Simulation summary

amorphous InGaZnO4 (cooled at 3 K/ps), random atom, defect-free; LAK ΔSCF on r2SCAN geometries (remark: not checked against measurements; a learned potential made the glass); core-level Zn 2p binding-energy shift (relative to its element's mean in the defect-free film, mean over the 4 sites where it's bonded to 5 O) -0.13 eV